First-principles data

r2SCAN predicts that an O atom (bonded to 2 In and 2 Zn; 2.80 Å from the defect) at an O vacancy holding one H (charge +1; as H on metal; the missing O was bonded to 2 In and 1 Zn; nearest metals Zn at 2.1 Å, In at 2.1 Å, In at 2.1 Å, Ga at 3.0 Å and Zn at 3.5 Å) in non-crystalline InGaZnO₄ formed by cooling at 3 kelvin per picosecond (remark: such values missed their lab check; a learned potential made the glass) has a quadrupole coupling C_Q of ¹⁷O of -2.49 MHz and a field-gradient asymmetry η of 0.83.
HSE06 on r2SCAN geometries gives an O atom (bonded to 1 In and 3 Zn at 1.92 to 2.11 Å) in amorphous In-Zn oxide (In:Zn = 1:5) (defect-free, quenched sample 1) (remark: such values missed their lab check; a learned potential made the glass) a quadrupole coupling C_Q of ¹⁷O of -1.94 MHz.
HSE06 on r2SCAN geometries predicts that an O atom (bonded to 2 In and 1 Zn; to 2 In and 2 Zn without the defect; 3.07 Å from the defect) at an O vacancy (charge 0; the missing O was bonded to 1 In and 3 Zn; nearest metals Zn at 1.4 Å, Zn at 1.8 Å, Zn at 1.9 Å, In at 2.3 Å and Zn at 3.0 Å) in amorphous In-Zn oxide (In:Zn = 1:1) (remark: such values missed their lab check; a learned potential made the glass) has a quadrupole coupling C_Q of ¹⁷O of 3.51 MHz.
r2SCAN gives an O atom (bonded to 3 In; 2.72 Å from the defect) at an O vacancy (charge +2; the missing O was bonded to 4 In; nearest metals In at 2.5 Å, In at 2.6 Å, In at 2.6 Å, In at 2.8 Å and In at 3.3 Å) in amorphous In₂O₃ (remark: such values missed their lab check; a learned potential made the glass) a quadrupole coupling C_Q of ¹⁷O of 5.79 MHz and a field-gradient asymmetry η of 0.51.